First-principles data

With r2SCAN, we obtain for hexagonal SnHfAs₂ [P6̄m2] a states at Fermi level with spin-orbit coupling of 0.17 per eV per atom.